Formula & Symmetry & Functional & Remark & Formation energy [eV/atom] \\
\hline
SiWO5 & #6 & PBEsol & - & -2.2 \\
InScO3 & #160 & PBE & - & -2.5 \\
ordered ReSe0.5Te1.5 & #156 & PBEsol & doubtful: it includes the strain energy of another functional's geometry & 0.1 \\
HfWB2 & Amm2 & PBE & doubtful: it includes the strain energy of another functional's geometry & -0.7 \\
ScLaBiTiO6 & #146 & BLYP & doubtful: it includes the strain energy of another functional's geometry & -2.9 \\
ReSSe & P-6m2 & PBE+D3(BJ) & - & -0.2 \\
CoCd5O6 & #156 & PBEsol & - & -0.9 \\
Ti3Ta2Co4Cu & #99 & RPBE & doubtful: it includes the strain energy of another functional's geometry & -0.2 \\
zinc metastannate & #160 & PBE+D3(BJ) & - & -1.5 \\
Fe5B2Sn & #140 & PET-OMat-S (machine-learned potential) & - & -0.1 \\
HfNb3O8 & I-42m & SevenNet-l3i5 (machine-learned potential) & - & -2.6 \\
MgCu2Se2 & P-4m2 & PET-OMAD-S (machine-learned potential) & - & -0.5 \\